Calculated properties

We ran LDA on Na2KPO3S (space group Cm, No. 8) (remark: doubtful: it includes the strain energy of another functional's geometry) and found that its ΔHf is -2.12 eV per atom.
We ran r2SCAN on ScY3O (space group Pm-3m, No. 221) and found that its ΔHf is -1.21 eV per atom.